Simulation summary

We ran PBE+SOC on NbN (niobium mononitride) [Fm3̄m] and found that its density of states within about 0.2 eV of the Fermi level is 0.479 states/eV per atom.

When Zr₃TiN₄ [P4/mmm] (+0.75% biaxial strain in the (001) plane) is calculated with LAK, the density of states within about 0.2 eV of the Fermi level is 0.373 states/eV per atom.

When PtCoGeSi [Pm] (+3% biaxial strain in the (100) plane, other dimensions held) is calculated with PBEsol, the density of states within about 0.2 eV of the Fermi level is 0.221 states/eV per atom, the energy relative to the unstrained cell is 26.98 meV/atom and the mean in-plane stress, positive in tension is 9.933 GPa.

We ran rev-vdW-DF2 on AgAlTe₂ (silver aluminium telluride) [Amm2] (at 1 GPa) and found that its density of states within about 0.2 eV of the Fermi level is 0.242 states/eV per atom and its mean Fermi velocity is 8.977 10⁵ m/s.